Simulation summary

Crystal & System & Functional & Remark & Length of the newly formed Cl-Zn bond in the product [angstrom] \\
\hline
fluorinated wz-ZnO(10$\bar{1}$0), 11.9 F nm⁻² & ligand transfer F* + SiCl4 → Cl* + SiFCl3, which hands Cl to a top Zn atom (originally bonded to 4 F and 1 O), in-plane supercell area: 1.34 nm2 & r2SCAN+rVV10 & the surface is metastable, as it has a lower form & 2.29 \\